Calculated properties

Calculations on the (11-22) surface of BaZrTeO6 (P312) with DFT (r2SCAN) yield a surface energy of 0.8 J/m².

Calculations on the rhombohedral Pt2MoP7F24(10-14) surface (R3m, no. 160) with r2SCAN+rVV10 yield a surface energy of 0.1 J/m².

With DFT (r2SCAN), we obtain for the (111) surface of AcPbGe (Cmcm) a surface energy of 0.6 J/m².

With DFT (r2SCAN), we obtain for the tetragonal Ni4Ga2AlSi4P(111) surface (P-42m, no. 111) (ISPIN = 1) a surface energy of 1.2 J/m².